Calculated properties

compound	system	functional	remark	result
α-cristobalite SiO2(101) slab with single (Q3) silanols at a coverage of 4.9 nm⁻²	F atom (bonded to Si; accepting an H bond from O; one of 2 alike) of intact adsorbed SiF2, coverage 0.61 per nm²	HSE06 ΔSCF on r2SCAN+rVV10 geometries	not checked against measurements; at best metastable, as a reacted form is lower	F 1s binding energy shift relative to F bonded to Si in gas-phase SiF2 -1.45 eV
a-HfO2 (6.7 OH/nm²)	F atom (bonded to Hf; accepting an H bond from O) of intact adsorbed HfF4, coverage 0.84 per nm²	r2SCAN ΔSCF on r2SCAN+rVV10 geometries	not checked against measurements; one small patch, and a learned potential made the glass	F 1s binding energy shift relative to F bonded to Hf in gas-phase HfF4 -3.29 eV; F 1s binding-energy shift excluding final-state relaxation, relative to F bound to Hf in gaseous HfF4 -1.74 eV; final-state term of ΔBE(F 1s) vs. gas-phase HfF4 (reference F bonded to Hf) -1.55 eV